First-principles data

B3As2N (P3m1) | PET-OMat-S (machine-learned potential) | energy of formation: 0.17 eV/atom
Mn2OsSi (Pmmm) | DFT (r2SCAN) (remark: doubtful) | energy of formation: -0.23 eV/atom
VCrRu2 (P4/mmm) | WC (remark: doubtful: it includes the strain energy of another functional's geometry) | energy of mixing from VRu and CrRu in the Pm-3m structure: -26.08 meV/atom
Sn2S3Se (Pm) | RPA@r2SCAN | energy of formation: -0.56 eV/atom
Pb4SiGe3 (Pmm2) | DFT (PBEsol) (remark: without LO-TO splitting) | top optical phonon: 390 cm-1
CuY3N (Pm-3m) | HSEsol | volume: 20.8 Å³/atom
Hf4PtCu (P4/mmm) | SevenNet-0 (machine-learned potential) | bulk modulus: 137 GPa
Li3ClI2 (Imm2) | DFT (r2SCAN) | volume: 28.3 Å³/atom
IrSnSe4 (C2/m) | vdW-DF3-opt2 (remark: doubtful: it includes the strain energy of another functional's geometry) | energy of formation: -0.32 eV/atom
YZnPO (P4/nmm) | M06-HF | theoretical band gap: 5.88 eV
NiAs-type SnCu, +2% biaxial strain in the (0001) plane | DFT (r2SCAN) | density of states within about 0.2 eV of the Fermi level: 0.321 states/eV per atom | mean Fermi velocity: 12.04 10⁵ m/s | mean in-plane stress, positive in tension: 3.334 GPa
Al6WO12 (R-3), at 6 GPa | DFT (r2SCAN) | static permittivity: 18.7
Na2GeN2 (I4/mmm), -0.75% biaxial strain in the (100) plane | HSEsol (remark: without LO-TO splitting) | top optical phonon: 1020 cm-1
MgZnBe2Se4 (I-4) | SG4 | volume: 20.1 Å³/atom
NbNi2Si3 (P-4m2), on the lattice of VNi2Si3 | vdW-DF3-opt2 | density of states within about 0.2 eV of the Fermi level: 0.485 states/eV per atom
MoPtNi2 (Pmm2) | MACE-MPA-0 (machine-learned potential) | lowest optical phonon at the zone centre (negative if imaginary): 91.55 cm⁻¹
LiNbTe2 (P63/mmc) | DFT (LDA) | hole mass (harmonic mean over directions): 0.805 m_e
AgGaP2Se2S4 (P1) | HSE06+D3(BJ) | energy of formation: -0.42 eV/atom
TaMoVCrC2 (P4mm), +1% uniaxial strain along [110] | DFT (r2SCAN) (remark: without LO-TO splitting) | top optical phonon: 710 cm-1
Si4GeC3 (P-43m), -0.8% biaxial strain in the (001) plane | rMS-RPBEl | density of states within about 0.2 eV of the Fermi level: 0.137 states/eV per atom | energy relative to the unstrained cell: 1.534 meV/atom | mean in-plane stress, positive in tension: -2.373 GPa
Zn3HgSe4 (Cm) | hybrid DFT (HSE06) (remark: doubtful: it includes the strain energy of another functional's geometry) | energy of mixing from ZnSe and HgSe in the P63mc structure: 17.59 meV/atom
PTaO4 (Cm) | SevenNet-l3i5 (machine-learned potential) | energy of formation: -2.07 eV/atom
Ga3AlN2Sb2 (R3m) | hybrid DFT (HSE06) | volume: 19.0 Å³/atom
YP5 (P21/m), +0.8% uniaxial strain along [010] | hybrid DFT (HSE06) | lowest optical phonon at the zone centre (negative if imaginary): 106.0 cm⁻¹